Calculated properties

CdN$_6$ (space group C2, No. 5), -2.4% [100] uniaxial strain / r2SCAN / static relative permittivity: 8.8
Y$_2$InSe (space group R$\bar{3}$m, No. 166) / PET-MAD-S 1.6 (machine-learned potential) / volume: 26.7 Å³/atom
BaLa2HfO6 (space group R3) / r²SCAN0 / computed bandgap: 6.40 eV
HfV$_2$S$_2$Se$_3$Te (space group Cm, No. 8) / HSE06+D3(BJ) / net magnetic moment μ: 0.30 μ_B/atom
YMgPt$_2$Sb$_2$ (space group P$\bar{4}$m2, No. 115) / r2SCAN / volume: 22.5 Å³/atom
β-gallium sesquiselenide / LDA / ΔH$_f$: -0.55 eV per atom [expt.: Ga2Se3 (phase not stated): formation enthalpy = -406 kJ/mol, or -0.8416 eV/atom]
Na$_2$ScSbS$_4$ (space group P2/m, No. 10) / HSE06 / volume: 21.5 Å³/atom
BaIrNiAg (space group R3m, No. 160) / HSE06 / ΔH$_f$: 0.09 eV per atom
HfZrNbTe$_6$ (space group P3m1, No. 156), (0001) in-plane biaxial strain of -1.6% / vdW-DF3-opt2 / density of states N(E) averaged over approximately E$_F$ ± 0.2 eV: 0.483 states/eV per atom
α-divanadium pentoxide (space group Pmmn, No. 59) / PBEsol0 / computed bandgap: 4.13 eV [expt.: band gap = 2.35 eV]
PdAl (space group P213) / RPA@r²SCAN / ΔH$_f$: -0.93 eV per atom [expt.: PdAl (phase not stated): formation enthalpy = -180 kJ/mol]
cubic perovskite barium metasilicate (space group Pm$\bar{3}$m, No. 221) / MS-PBEl (remark: doubtful) / hole eff. mass (directional harmonic avg.): 0.936 mₑ
calcium metagermanate perovskite (space group Pnma, No. 62), -2.25% biaxial (100) strain at constant perpendicular cell length / HISS / computed min. direct gap: 5.633 eV
Sb4Se4I3Cl (space group Cm) / r²SCAN+D3(BJ) / hole eff. mass (directional harmonic avg.): 0.927 mₑ / highest Γ-point phonon frequency of the simulation cell: 212.6 cm^-1 / mixing enthalpy with respect to R$\bar{3}$m SbSeCl and R$\bar{3}$m SbSeI: 3.458 meV per atom
ZrNbV$_4$ (space group F$\bar{4}$3m, No. 216), -0.5% [111] uniaxial strain / r2SCAN / volume: 15.7 Å³/atom
Hf$_4$AlC$_2$As (space group P$\bar{6}$m2, No. 187) / PBEsol / ΔH$_f$: -0.87 eV per atom